First-principles data

chalcopyrite CuGaTe₂ in I4̄2d, uniaxially strained by -1.5% along [110] | PBEsol (remark: without LO-TO splitting) | highest-frequency Γ mode without LO–TO splitting 208 cm⁻¹
InGa2Sb3 in I-4m2 | r2SCAN (remark: without LO-TO splitting) | highest-frequency Γ mode without LO–TO splitting 213 cm⁻¹
CaBiSe₃ in C2/m, keeping the BaBiSe₃ lattice | PBEsol (remark: without LO-TO splitting) | highest-frequency Γ mode without LO–TO splitting 203 cm⁻¹
SnTi2O in Cmmm | MACE-MPA-0 (machine-learned potential) (remark: without LO-TO splitting) | highest-frequency Γ mode without LO–TO splitting 456 cm⁻¹
CsRbCd2P2 in P4mm, +0.8% biaxial strain in the (001) plane | HSE06 (remark: without LO-TO splitting) | highest-frequency Γ mode without LO–TO splitting 242 cm⁻¹
BaSrPdSi in R3m | PET-OMat-S (machine-learned potential) (remark: without LO-TO splitting) | highest-frequency Γ mode without LO–TO splitting 257 cm⁻¹
ScHgZnAl in F4̄3m | r2SCAN (remark: without LO-TO splitting) | highest-frequency Γ mode without LO–TO splitting 197 cm⁻¹
CsAcSSe in R3m | r2SCAN (remark: without LO-TO splitting) | highest-frequency Γ mode without LO–TO splitting 204 cm⁻¹